{"formula": "otherwise hydrogen-covered silicon (111) face", "case": "gain peak (mostly the symmetric Si-H stretch of SiH3 bonded to Si) in the infrared difference spectrum (after less before, reacting groups only, field normal to the surface, 20 cm-1 line width) of the step Si2H6(g) → SiH3* + SiH3* (at two neighbouring top atoms (bare Si and bare Si)), 1.2 nm² cell", "xc": "r2SCAN+rVV10", "remark": "not checked against measurements; the product may have lower forms", "IR intensity gain per cell, expressed as a single line of equal peak height [km/mol]": 35}
{"formula": "α-cristobalite SiO2(101) with 4.9 single silanols per nm²", "case": "gain peak (mostly the C-H stretch of CH bonded to two C and O) in the infrared difference spectrum (after less before, reacting groups only, field normal to the surface, 20 cm-1 line width) of the step O-HfCl3* + iPrOH → O-HfCl2(OiPr)* + HCl (earlier: HfCl4 binds at O-H and loses Cl as HCl), 1.6 nm² cell", "xc": "r2SCAN+rVV10", "remark": "not checked against measurements; the product may have lower forms", "IR intensity gain per cell, expressed as a single line of equal peak height [km/mol]": 15}
{"formula": "Ru(0001) with no preadsorbed species", "case": "gain peak (mostly the C-H stretch of CH3 bonded to N; the 4th highest in wavenumber of 4 such) in the infrared difference spectrum (after less before, reacting groups only, field normal to the surface, 20 cm-1 line width) of the step Ta(NMe2)5 → Ta(NMe2)4* + NMe2*, 1.0 nm² cell", "xc": "r2SCAN+rVV10", "remark": "not checked against measurements; the product may have lower forms", "IR intensity gain per cell, expressed as a single line of equal peak height [km/mol]": 29}
{"formula": "H-covered Ge(001)-2×1, with its top layer of Si", "case": "gain peak (mostly the antisymmetric stretch of H bonded to two Si) in the infrared difference spectrum (after less before, reacting groups only, field normal to the surface, 20 cm-1 line width) of the step H* + H* → H2(g) (with both atoms from the first of two neighbouring top atoms that aren't dimerised (SiH-H and SiH-H); each site atom also has an outer H), 2.6 nm² cell", "xc": "r2SCAN+rVV10", "remark": "not checked against measurements; the product may have lower forms", "IR intensity gain per cell, expressed as a single line of equal peak height [km/mol]": 2.2}